First-principles data

We ran PBEsol on rescaled r2SCAN geometries on the Al-Cl complex formed by replacing two Mo atoms with one Al and one Cl in Mo in Im-3m (108-site supercell, 3.07 Å apart on lattice sites 2.73 Å apart, no shared host neighbours) (remark: the same calculation in r2SCAN missed its lab check on indium's pairs in Cu and Ag; may not be converged with the k-mesh) and found that its binding energy (positive for attraction) is -0.059 eV. We ran PBEsol on rescaled r2SCAN geometries on the Ti-F complex (substitutional Ti and off-center substitutional F on two Ru sites) in Ru in P6_3/mmc (supercell of 96 sites, pair distance 3.11 Å, ideal sites 2.65 Å apart, no shared host neighbours, F with 3 neighbouring Ru) (remark: the same calculation in r2SCAN missed its lab check on indium's pairs in Cu and Ag; may include binding to the vacancy beside F; the interaction reaches far, so further shells and periodic images may matter) and found that its binding energy (positive for attraction) is 0.100 eV. We ran PBEsol on rescaled r2SCAN geometries on a pair of substitutional iridium (replacing copper) and interstitial hydrogen atoms in Cu in Fm-3m (108-site cell, d_pair = 1.69 Å, 3 host neighbors in common, CN(H–Cu) = 3) (remark: not checked against measurements) and found that its binding energy (positive for attraction) is -0.139 eV.